TaMoS2Te2 [Pm], sheet, 2 layers by HSE06 hybrid DFT (remark: doubtful) => work function Φ 5.2 eV
wurtzite-stannite Ag2HgSnSe4, Fe_Ag center, 1 out of 8 by PET-OMat-S (machine-learned potential) => energy of substitution 0.5 eV
Y2LuAlO6 [R-3, rhombohedral], Sc_Y center, 1 out of 8 by HSE06 hybrid DFT => computed maximum gap around the Fermi energy 5.895 eV, computed energy separation between the highest filled and lowest empty states 5.895 eV
potassium niobate [Pm, monoclinic], La_Nb center, 1 out of 6 by DFT-LDA (remark: doubtful: it includes the strain energy of another functional's geometry) => energy of substitution 4.5 eV
TaNiP [Pnma, orthorhombic], (100) face, 9.1-Å-thick slab by r2SCAN meta-GGA => work function Φ 5.0 eV
As2S2Se, 2D sheet by WC => computed maximum gap around the Fermi energy 2.076 eV, computed energy separation between the highest filled and lowest empty states 2.076 eV
BaTiF5 [C2/c], neutral H interstitial, 42-atom cell, from the pure elements by GGA-PBEsol => ΔE_f 0.5 eV
ordered Mg0.2Cd0.6Zn0.2Te [R3m, rhombohedral], (11-20) face, 4.5-Å-thick slab by HSE06 hybrid DFT => computed minimum direct band gap 2.955 eV